{"formula": "gaseous GeCl3(OtBu)", "case": "name: (tert-butoxy)trichlorogermane", "xc": "binary-encounter-Bethe (BEB) theory on G0W0 levels//ωB97X-D3(BJ)", "remark": "not checked against measurements", "total cross section for ionization by electron impact at 12 eV [Å²]": 0.143, "total cross section for ionization by electron impact at 15 eV [Å²]": 2.61, "total cross section for ionization by electron impact at 20 eV [Å²]": 8.60, "total cross section for ionization by electron impact at 30 eV [Å²]": 17.2, "total cross section for ionization by electron impact at 50 eV [Å²]": 24.2, "total cross section for ionization by electron impact at 70 eV [Å²]": 25.6}
{"formula": "Li at an Ni site in a-Ni₅₀Ta₅₀", "case": "mean over sites", "xc": "r²SCAN", "remark": "not checked against measurements; a learned potential made the glass; only 2 sites gave a value", "E_sub with μ_Li and μ_Ni set to the bulk elements [eV]": 1.34}
{"formula": "AlCl₃* on Al-terminated θ-CuAl₂(001) with 2.2 hfac/nm²", "case": "1.83 nm² cell, hfac: hexafluoroacetylacetonate", "xc": "rev-vdW-DF2", "remark": "the layer rearranges into a lower form than its reference; the search may have missed a lower arrangement of the layer", "shortest bond from adsorbate Al to surface Al [Å]": 2.59, "d_min(Cl–Al), adsorbate Cl to surface Al [Å]": 2.29, "r_max(Al–Cl), adsorbate-internal bonds [Å]": 2.31}
{"formula": "α-cristobalite SiO2(101) with 4.9 single silanols per nm²", "case": "etch step (*NH)SiF2(CH3) + HF(g) + NH3(g) → *NH2 + NH3(g) + SiF3(CH3)(g) (HF breaking the last Si-N back bond, with NH3 as the proton's relay), 1.63 nm² cell", "xc": "HSE06-D3(BJ)//r2SCAN+rVV10", "calculated E_g of the thin slab before reaction, surface states included [eV]": 6.91, "slab HOMO energy vs. vacuum before the reaction step [eV]": -8.01, "lowest unoccupied level of the slab relative to the vacuum level before reaction [eV]": -1.10, "calculated thin-slab band gap including surface states after the reaction step and removal of any gaseous product [eV]": 6.15, "E_HOMO − E_vac of the slab (after the step, any gaseous product desorbed) [eV]": -7.45, "lowest unoccupied orbital energy ε_LUMO of the slab relative to E_vac (post-step, any volatile product removed) [eV]": -1.29}
{"formula": "reaction Ru(hfac)2(CO)2* → Ru(hfac)(CO)2* + hfac* on Ru(0001) precovered with 0.6 hfac per nm²", "case": "1.59 nm² cell, hfac: hexafluoroacetylacetonate", "xc": "RPBE//rev-vdW-DF2", "remark": "any barrier to entering the layer is left out; DFT didn't follow the whole path", "TS energy vs. gas-phase reactant [eV]": 1.66}
{"formula": "adsorbate-free wurtzite-structure ZnO(101̄0)", "case": "ordered monolayer of the alcohol C4H10O (R-OH → RO* + H*, R = butyl, H* on a surface anion)", "xc": "rev-vdW-DF2", "remark": "not checked against measurements; a small difference, which magnifies errors; at one density or more, protons moved, so the layer isn't quite the equation's product", "ΔE_rxn per additional molecule for a coverage change from 2.98 to 3.98 nm⁻² (exothermic if negative) [eV]": -1.7, "ΔE_rxn per additional molecule for a coverage change from 3.98 to 4.47 nm⁻² (exothermic if negative) [eV]": -1.3}
{"formula": "added Sb atom in a-TaB₂", "case": "relaxed from the largest voids, mean over sites", "xc": "r²SCAN", "remark": "a learned potential made the glass", "atoms-in-molecules (AIM) charge on Sb at the saddle of the easiest diffusion jump [e]": -0.07, "V_B(Sb) at the TS of the lowest-E_a hop [Å3]": 19.3, "magnetic moment of Sb at the saddle point of the jump with the lowest migration barrier [Bohr magnetons]": 0, "closest-atom distance from Sb at the transition state of the lowest-barrier diffusion hop [Å]": 2.24}
{"formula": "Pca2₁ HfO₂ with 12.5% Sc on cation sites, compensated by vacancies on 3.12% of O sites", "case": "(001) film at +2% biaxial strain, one quasi-random Hf28Sc4O62 cell, lowest unconstrained path found for polarization reversal in 32 formula units", "xc": "HSE06 on r2SCAN+rVV10 geometries", "calculated E_gap (at the transition state) [eV]": 5.4}
{"formula": "loss of one H atom from adsorbed CH₃OH to the Mo(321) surface, leaving CH₂OH* and H*, at a C₆H₆ precoverage of 1.2 per nm²", "case": "1.67 nm² cell", "xc": "r2SCAN+rVV10//rev-vdW-DF2", "remark": "the same calculation in rev-vdW-DF2 missed its lab check on clean surfaces' barriers", "activation energy from the adsorbed reactant [eV]": 0.64, "reverse E_a relative to isolated adsorbed products [eV]": 1.43}
{"formula": "amorphous ZrSiO4", "case": "reaction Si-O + H2 → Si-H + H-O of one molecule with one Si-O bond, at one 1.65 Å bond picked as typical, with the attacked Si bonded to 4 O, and the leaving O to 1 Si and 2 Zr at angles of 98° and 139° to the bond", "xc": "r2SCAN on r2SCAN+rVV10 geometries", "remark": "barely checked against measurements; a learned potential made the glass; probably about 0.2 eV too low, to judge by coupled cluster on molecules; the search is unsure in glasses with a metal; includes the molecule's move from another atom, where it may react more easily; the attacked bond doesn't fully break", "ΔE‡ relative to the molecule's lowest minimum beside the bond [eV]": 2.40}
{"formula": "hydroxyl-terminated α-Al₂O₃(0001) at a bridging OH coverage of 15.3 nm⁻²", "case": "Sb atom (in C4H10O2Sb; bonded to 2 O, and to O of the surface) of the adsorbed product of the step O-H* + Sb(OEt)3 → O-Sb(OEt)2* + EtOH, coverage 0.73 per nm²", "xc": "r2SCAN on r2SCAN+rVV10 geometries", "remark": "the product may have lower forms", "ground-state QTAIM charge of Sb [e]": 1.93}
{"formula": "Si-Ge bond breaking by F⁻(aq) in SiGe modeled as a SiHF₂-GeH₃ cluster", "case": "3 further explicit waters, etchant at 1 mol/L, associative path", "xc": "ωB97M-V/SMD//B3LYP-D4", "remark": "this method missed its lab check; ωB97M-V's barriers for Ge and SiGe are far above those from measured etch rates", "log_10 of the second-order transition-state theory rate constant per bond in M⁻¹ s⁻¹ (25 °C, dilute limit)": 7.7}